Formula; Symmetry; Case; Functional; Contact contribution to the magnetic hyperfine field at the Fe site [T]
AlFeNb; Amm2; element: Fe; r²SCAN, contact part; 10.0